According to DFT-r2SCAN, Ag₄CaMg₆ [P-6m2] has a number of electrons in occupied 4d states per Ag atom of 9.9 and a DOS-weighted average of E − EF over occupied Ag 4d states of -5.38 eV.
At the r2SCAN+rVV10 level, C4N2S2BrCl [Pnma] shows a number of electrons in occupied 4p states per Br atom of 4.9, a centre of gravity of the occupied Br 4p states with respect to the top of the valence band of -3.25 eV, a number of electrons in occupied 3p states per Cl atom of 5.0 and a centre of gravity of the occupied Cl 3p states with respect to the top of the valence band of -4.08 eV.